Calculated properties

Substitutional Ge on the La site (GeLa) in rhombohedral LAO [R-3c] (with the pure elements as reservoirs) was studied in HSE06 hybrid DFT (remark: a hybrid suits this metal reservoir poorly; not checked against measurements), where its midgap formation energy equals 7.56 eV, its stable charge state q at midgap EF equals -1 e, its E_f(q = +1, EF = E_VBM) equals 5.96 eV and its E_f(q = -1, EF = E_VBM) equals 10.30 eV. Within rev-vdW-DF2 with HSE06 band edges, interstitial Li in Ga7AlAs8 [F-43m] (an ordered alloy, with the pure elements as reservoirs) (remark: a lower state may be missing; not checked against measurements) is found to have a midgap formation energy of -0.36 eV and a stable charge state q at midgap EF of 1 e. Within r²SCAN+rVV10 with HSE06 band edges, Ar in an interstitial position (Ar_i) in 1T-hafnium disulfide (with the pure elements as reservoirs) (remark: a lower state may be missing; not converged with the cell's size; not checked against measurements) is found to have a midgap formation energy of 2.91 eV and a stable charge state q at midgap EF of 0.00 e. Substitutional Si on the Bi site (SiBi) in BiSbTe3 [P2/m] (an ordered alloy, with the pure elements as reservoirs) was studied in r²SCAN+rVV10 with HSE06 band edges (remark: an unsure finite-size correction; not checked against measurements), where its midgap formation energy equals 1.10 eV and its stable charge state q at midgap EF equals -1 e. Substitutional Re on the Nb site (ReNb) in ferroelectric lithium niobate (with the pure elements as reservoirs) was studied in HSE06 hybrid DFT (remark: a hybrid suits this metal reservoir poorly; not checked against measurements), where its midgap formation energy equals 4.03 eV, its stable charge state q at midgap EF equals 2 e, its E_f(q = +2, EF = E_VBM) equals -1.10 eV, its E_f(q = +1, EF = E_VBM) equals 1.90 eV, its E_f(q = 0, EF = E_VBM) equals 5.17 eV and its E_f(q = -1, EF = E_VBM) equals 8.62 eV. Within HSE06 hybrid DFT, Au in an interstitial position (Au_i) in ordered GeSe0.25S0.75 [P-1] (an ordered alloy, with the pure elements as reservoirs) (remark: a lower state may be missing; not checked against measurements) is found to have a midgap formation energy of 1.36 eV, a stable charge state q at midgap EF of 1 e, an E_f(q = +1, EF = E_VBM) of 0.55 eV and an E_f(q = -1, EF = E_VBM) of 2.74 eV. Within HSE06 hybrid DFT, Pt in an interstitial position (Pt_i) in ordered AlSb0.75As0.25 [P-43m] (an ordered alloy, with the pure elements as reservoirs) (remark: a lower state may be missing; a hybrid suits this metal reservoir poorly; not checked against measurements) is found to have a midgap formation energy of 0.39 eV, a stable charge state q at midgap EF of 0.00 e, an E_f(q = +1, EF = E_VBM) of 0.30 eV and an E_f(q = 0, EF = E_VBM) of 0.39 eV. Substitutional Sr on the Al site (SrAl) in ordered Ga0.25Al0.75P [P-43m] (an ordered alloy, with the pure elements as reservoirs) was studied in HSE06 hybrid DFT (remark: not checked against measurements), where its midgap formation energy equals 2.08 eV, its stable charge state q at midgap EF equals -1 e, its E_f(q = +1, EF = E_VBM) equals 2.36 eV, its E_f(q = 0, EF = E_VBM) equals 2.55 eV and its E_f(q = -1, EF = E_VBM) equals 3.23 eV. Substitutional Mo on the Si site (MoSi) in zircon (ZrSiO4) (with the pure elements as reservoirs) was studied in HSE06 hybrid DFT (remark: a hybrid suits this metal reservoir poorly; not checked against measurements), where its midgap formation energy equals 5.08 eV, its stable charge state q at midgap EF equals 1 e, its E_f(q = +2, EF = E_VBM) equals -1.02 eV, its E_f(q = +1, EF = E_VBM) equals 1.85 eV, its E_f(q = 0, EF = E_VBM) equals 5.50 eV and its E_f(q = -1, EF = E_VBM) equals 10.50 eV. Within rev-vdW-DF2 with HSE06 band edges, substitutional Br on the Sb site (BrSb) in ordered AlSb0.125As0.875 [F-43m] (an ordered alloy, with the pure elements as reservoirs) (remark: not checked against measurements) is found to have a midgap formation energy of 0.10 eV and a stable charge state q at midgap EF of 2 e. Within HSE06 hybrid DFT, Si in an interstitial position (Si_i) in hexagonal lanthana (with the pure elements as reservoirs) (remark: a lower state may be missing; not checked against measurements) is found to have a midgap formation energy of -0.39 eV. Within HSE06 hybrid DFT, substitutional Er on the Cd site (ErCd) in wurtzite cadmium selenide (with the pure elements as reservoirs) (remark: the guest's 4f shell is frozen; not checked against measurements) is found to have a midgap formation energy of -2.88 eV, a stable charge state q at midgap EF of 1 e and an E_f(q = +1, EF = E_VBM) of -3.68 eV.